[GGA-PBEsol] YPdO₂ (space group R3̄m): formation energy = -2.17 eV/atom
[r2SCAN meta-GGA] Y₂NiSi₂ (space group Cmcm): formation energy = -0.84 eV/atom
[r2SCAN meta-GGA] SrAgGe (space group R32): formation energy = -0.49 eV/atom
[HSE06 hybrid DFT] SrCO₃ (space group R3m): formation energy = -2.33 eV/atom [lab value: SrCO3 (Pnma): formation enthalpy -1220.1 kJ/mol (298 K)]
[HSE06 hybrid DFT] LiScS₂ (space group R3̄m): formation energy = -1.97 eV/atom
[r2SCAN+rVV10] AcOF (space group R-3m): formation energy = -4.18 eV/atom
[r2SCAN+rVV10] SrHS(OH) (space group P2₁/m): formation energy = -1.56 eV/atom
[r2SCAN meta-GGA] CaBiO₂Cl (space group I4mm): formation energy = -2.21 eV/atom
[HSEsol] Cu2PdCl4 (space group C2/m), no spin: formation energy = -0.62 eV/atom
[r2SCAN meta-GGA] CaAlH4(BH4) (space group P-42m): formation energy = -0.27 eV/atom
[HSE06 hybrid DFT] Cu₄SiAs₃P₅ (space group P1): formation energy = -0.14 eV/atom
[r2SCAN+rVV10] Na₂PdP₂ (space group P2₁/c): formation energy = -0.58 eV/atom
[r2SCAN meta-GGA] Sr₅Co₂Fe₂O₁₁ (space group I4/mmm): formation energy = -2.31 eV/atom
[r2SCAN+U] MnSeO₃ (space group C2/m): formation energy = -1.42 eV/atom [lab value: MnSeO3 (amorphous): formation enthalpy -165.9 kcal/mol (298 K, solution calorimetry)]
[r2SCAN+rVV10] BaAu₂Se₂ (space group C2/m): formation energy = -0.95 eV/atom
[r2SCAN meta-GGA] Cu₂Co(CN)₃ (space group Cmc2₁): formation energy = 0.42 eV/atom